Calculated properties

Crystal; Space group; System; Functional; Remark; Result
WMo₂O₆(100); P4₂/mnm; 4.9 Å film; hybrid DFT (HSE06); -; electronic density of states near the Fermi level (within about 0.2 eV) 0.399 states/eV per atom
Ag₄Cu₃Al(112̄0); R3m; 7.0 Å film; DFT-LDA; -; electronic density of states near the Fermi level (within about 0.2 eV) 0.281 states/eV per atom
Hf5C4N; I4/m; (001) surface, 9.2 Å film; r2SCAN+SOC; -; electronic density of states near the Fermi level (within about 0.2 eV) 0.140 states/eV per atom
Mg₄Pd₂Ag₃(101̄0); P3̄m1; 3.9 Å film; DFT (r2SCAN); doubtful; electronic density of states near the Fermi level (within about 0.2 eV) 0.271 states/eV per atom
Ti5Se4; I4/m; (110) surface, 13.6 Å film; DFT (r2SCAN); -; electronic density of states near the Fermi level (within about 0.2 eV) 0.668 states/eV per atom
HfZr₂(101̄0); P6/mmm; 12.9 Å film; r2SCAN+D3(BJ)-ATM; -; electronic density of states near the Fermi level (within about 0.2 eV) 0.914 states/eV per atom
Pt₂GaSi(001); P2₁/m; 12.5 Å film; MS1; -; electronic density of states near the Fermi level (within about 0.2 eV) 0.315 states/eV per atom
Pt₆Ge₃Si(010); Amm2; 5.2 Å film; hybrid DFT (HSE06); -; electronic density of states near the Fermi level (within about 0.2 eV) 0.281 states/eV per atom
Ti₂TaRu₃(100); Cmmm; 8.7 Å film; DFT (r2SCAN); -; electronic density of states near the Fermi level (within about 0.2 eV) 0.676 states/eV per atom
La₂Y₄Sn₃O₂(101); I4/mmm; 13.7 Å film; DFT (r2SCAN); -; electronic density of states near the Fermi level (within about 0.2 eV) 0.619 states/eV per atom
Mg₃IrCu; Cmcm; -; MS-B86bl; -; electronic density of states near the Fermi level (within about 0.2 eV) 0.405 states/eV per atom
MoPd₃; I4/mmm; -; DFT (PBEsol); -; "electronic density of states near the Fermi level (within about 0.2 eV) 0.766 states/eV per atom; average vF 3.748 10⁵ m/s"
TiTaNbMo6; Fmm2; (010) surface, 13.3 Å film; hybrid DFT (HSE06); -; electronic density of states near the Fermi level (within about 0.2 eV) 0.653 states/eV per atom
ZrInSeS; R3m; -; r2SCAN+SOC; -; "electronic density of states near the Fermi level (within about 0.2 eV) 0.468 states/eV per atom; average vF 4.646 10⁵ m/s"
FePt₄Ni₄(100); I4/mmm; 7.8 Å film; WC; -; "electronic density of states near the Fermi level (within about 0.2 eV) 1.247 states/eV per atom; spin polarisation near the Fermi level -49.26 %; maximum site-projected spin moment 2.928 μB"
Zr₅RuFe₄(110); P4/mmm; 4.5 Å film; DFT (r2SCAN); -; "electronic density of states near the Fermi level (within about 0.2 eV) 1.037 states/eV per atom; spin polarisation near the Fermi level -46.84 %; maximum site-projected spin moment 2.519 μB"